the reaction CHCHCHCHCCC* + O* → CCHCHCHCCC* + OH* on Mo(110) / r2SCAN+rVV10//rev-vdW-DF2 (remark: not checked against measurements) / ΔE<sub>rxn</sub> (species adsorbed separately): 0.66 eV
OH* → H* + O* on Ru(0001) / optB88-vdW//rev-vdW-DF2 (remark: not checked against measurements) / ΔE<sub>rxn</sub> (species adsorbed separately): -0.70 eV
amorphous SiO2 with 4.1 OH per nm², reaction O-[C3H9Si]* + Mo(NMe2)4 → O-Mo(NMe2)3* + [C3H9Si]NMe2 (Mo(NMe2)4 = tetrakis(dimethylamido)molybdenum) at a full inhibitor layer of (dimethylamino)trimethylsilane (bound by SiMe3(NMe2) + H* → SiC3H9* + C2H7N; 2.8 per nm²), less one molecule per cell,, 1.45 nm² cell / optB88-vdW//r2SCAN+rVV10 (remark: not checked against measurements; one patch of a glass that a learned potential made; the separated products may be too high; the slab has a lower form) / energy of the separated products relative to the separated reactants: 0.31 eV